At the G₀W₀@r²SCAN level, monoclinic Na6Tl3In [P21/m] shows an excited-electron lifetime at 2 eV from one-shot GW of 4.7 fs, an inelastic mean free path of electrons at 2 eV from one-shot GW of 2.5 nm, an inelastic mean free path of electrons at 5 eV from one-shot GW of 0.76 nm, a G0W0 quasiparticle lifetime of holes 2 eV below the Fermi level of 2.2 fs and a G0W0 hole inelastic mean free path at 2 eV of 0.7 nm.